First-principles data

When PdFeMn [#8] (using the MnFeNi cell parameters) is calculated with vdW-DF, the net magnetic moment is 0.00 μB/atom.
When Al2CuIr [#99] is calculated with PET-OMat-S (machine-learned potential), the formation energy is -0.43 eV/atom.